Simulation summary

With r²SCAN, we obtain for Pd2Sn in P63/mmc a colour CIELAB (L*) of 76, a colour CIELAB (a*) of 5, a colour CIELAB (b*) of 5 and a colour CIELAB (C*) of 7.

Calculations on Ti<sub>4</sub>CrGe<sub>3</sub> in I4/mcm with r²SCAN yield a largest spin moment within a sphere of 2.55 μB.

With HSE06, we obtain for Ba<sub>2</sub>CaTc<sub>2</sub>N<sub>6</sub> in C2/m a calculated band gap of 2.69 eV.

With r²SCAN, we obtain for Hf<sub>6</sub>NiRh<sub>5</sub> in Immm a states at Fermi level with spin-orbit coupling of 0.64 per eV per atom and a cohesive energy with spin-orbit coupling of 6.39 eV/atom.

With r²SCAN, we obtain for Ni<sub>2</sub>Ru<sub>3</sub>Ir<sub>6</sub> in P-1 a field gradient Vzz (Ni) of 1.35 ×10²¹ V/m², a field gradient's asymmetry (Ni) of 0.61, a quadrupole coupling size (Ni) of 5.28 MHz and a highest NQR line (Ni) of 2.80 MHz.

With r2SCAN+rVV10, we obtain for TlHg<sub>2</sub>PuBr<sub>8</sub> in P-1 a mean electron effective mass of 32.00 electron masses.

Calculations on Ta6RhSb in Pm-3 with r²SCAN yield a mean Bader basin volume (Ta) of 16.5 Å³, a mean Bader basin volume (Rh) of 20.7 Å³ and a mean Bader basin volume (Sb) of 22.1 Å³.

Calculations on CePrN<sub>2</sub> in R-3m with r²SCAN yield a unscreened plasma energy of free electrons of 2.51 eV, a least unscreened plasma energy over polarisations of 1.95 eV, a lowest plasmon of 12.52 eV, a sunlight absorbed by an opaque piece of 65 %, a daylight through a 10 nm film of 58 % and a width of hyperbolic range of 0.00 eV.